- LiPdGaCl$_6$ (space group #163): LDA near-Fermi-level density of states (DOS, window half-width ≈ 0.4 eV) 0.499 states/eV per atom
- LaRu$_3$Si$_2$ (space group #191), started as P63/mcm: PW91 near-Fermi-level density of states (DOS, window half-width ≈ 0.4 eV) 0.859 states/eV per atom
- Al4HfZrC5 (space group R3m), -2% biaxial strain in the (0001) plane: PBEsol near-Fermi-level density of states (DOS, window half-width ≈ 0.4 eV) 0.168 states/eV per atom, E(ε) − E(0) 14.88 meV/atom, average in-plane normal stress (+ tensile, − compressive) -10.40 GPa
- WSnS$_4$ (space group #51), +0.5% uniaxial strain along [010]: LDA (remark: doubtful) near-Fermi-level density of states (DOS, window half-width ≈ 0.4 eV) 0.325 states/eV per atom
- Nb2TiMoO8 (space group Cm): r2SCAN (remark: not the ground state) near-Fermi-level density of states (DOS, window half-width ≈ 0.4 eV) 0.238 states/eV per atom, spin polarization near E$_F$ 32.01 %, maximum spin magnetic moment on a single atom 1.318 μB
- NbIr$_6$Ge$_6$ (space group #191): LDA near-Fermi-level density of states (DOS, window half-width ≈ 0.4 eV) 0.427 states/eV per atom
- Zr$_4$Cr$_2$C$_3$N$_3$ (space group #99), spins alternating (100) planes: LDA (remark: doubtful: the run may have ended in a false, metastable or unconverged electronic or spin state) near-Fermi-level density of states (DOS, window half-width ≈ 0.4 eV) 0.745 states/eV per atom, maximum spin magnetic moment on a single atom 0.000 μB
- PbSi$_5$C$_3$Ge$_3$ (space group #156): WC (remark: doubtful) near-Fermi-level density of states (DOS, window half-width ≈ 0.4 eV) 0.273 states/eV per atom
- Ta$_4$CN (space group #157): PBEsol near-Fermi-level density of states (DOS, window half-width ≈ 0.4 eV) 0.331 states/eV per atom
- W$_3$MoGe$_2$Si$_6$ (space group #12): r2SCAN near-Fermi-level density of states (DOS, window half-width ≈ 0.4 eV) 0.130 states/eV per atom
- Ta$_3$MoO$_8$ (space group #71), at 20 GPa: PBEsol near-Fermi-level density of states (DOS, window half-width ≈ 0.4 eV) 0.375 states/eV per atom, spin polarization near E$_F$ -4.55 %
- Co$_3$SSe$_2$ (space group #129), on the lattice of Fe3SSe2: LDA (remark: doubtful) near-Fermi-level density of states (DOS, window half-width ≈ 0.4 eV) 1.026 states/eV per atom, spin polarization near E$_F$ 7.44 %
- NbW3S8 (space group P-6m2), at 1 GPa: GFN1-xTB (tight binding) near-Fermi-level density of states (DOS, window half-width ≈ 0.4 eV) 0.257 states/eV per atom
- WMoTa$_2$S$_8$ (space group #156), -1% biaxial strain in the (0001) plane: r2SCAN near-Fermi-level density of states (DOS, window half-width ≈ 0.4 eV) 0.304 states/eV per atom
- Co$_3$NiSi$_8$ (space group #166), -2% biaxial strain in the (0001) plane: r2SCAN near-Fermi-level density of states (DOS, window half-width ≈ 0.4 eV) 0.241 states/eV per atom
- HfWTi$_2$O$_8$ (space group #6), -3% uniaxial strain along [100]: r2SCAN near-Fermi-level density of states (DOS, window half-width ≈ 0.4 eV) 0.475 states/eV per atom, E(ε) − E(0) 4.467 meV/atom, uniaxial tensile stress (negative in compression) -3.967 GPa
- W2Re2SeTe7 (space group P3m1): LDA near-Fermi-level density of states (DOS, window half-width ≈ 0.4 eV) 0.458 states/eV per atom
- Ti3NbCo8 (space group R3m), +3% biaxial strain in the (11-20) plane: PBE near-Fermi-level density of states (DOS, window half-width ≈ 0.4 eV) 1.525 states/eV per atom
- Ta3Nb3C2N4 (space group P-3m1): rSCAN near-Fermi-level density of states (DOS, window half-width ≈ 0.4 eV) 0.406 states/eV per atom
- Hf$_2$ZrC$_3$ (space group #63), -1.6% biaxial strain in the (001) plane: PBE near-Fermi-level density of states (DOS, window half-width ≈ 0.4 eV) 0.139 states/eV per atom, E(ε) − E(0) 12.52 meV/atom, average in-plane normal stress (+ tensile, − compressive) -9.905 GPa
- Zr$_3$TiN$_2$ (space group #74), Imm2 order: PBE near-Fermi-level density of states (DOS, window half-width ≈ 0.4 eV) 0.532 states/eV per atom, energy relative to the Amm2 ordering 5.085 meV/atom
- ZrFe$_6$Ge$_6$ (space group #191), no spin: PBE (remark: doubtful) near-Fermi-level density of states (DOS, window half-width ≈ 0.4 eV) 1.443 states/eV per atom
- Ta5O12 (space group C2): r2SCAN near-Fermi-level density of states (DOS, window half-width ≈ 0.4 eV) 0.259 states/eV per atom
- TiS$_2$ (space group #205): GFN1-xTB (tight binding) near-Fermi-level density of states (DOS, window half-width ≈ 0.4 eV) 1.153 states/eV per atom, arithmetic mean of the Voigt and Reuss shear moduli 64.54 GPa, polycrystalline Young's modulus (Hill) 158.1 GPa, ΔE relative to Fd-3m -142.0 meV/atom, Poisson's ratio (Voigt–Reuss–Hill average) 0.225, longitudinal wave velocity of the polycrystalline aggregate 6.959 km/s